Calculated properties

| Formula | Space group | System | Functional | Remark | Isotropic hyperfine coupling constant of ¹⁷⁷Hf [MHz] | ¹⁷⁷Hf anisotropic hyperfine parameter b (A∥ = a + 2b) [MHz] |
|---|---|---|---|---|---|---|
| monoclinic hafnium oxide | P2_1/c, #14 | substitutional Nb impurity at the Hf site (Nb_Hf), charge 0, spin 1/2, about C1 symmetry, nucleus: Hf with 7 O at 2.05 to 2.25 Å, 3.45 Å from the atom with the most spin | DD-PBE0 on HSE06 geometries | hardly checked against measurements for such a metal; the isotropic part lacks core polarization | 5.60 | -0.15 |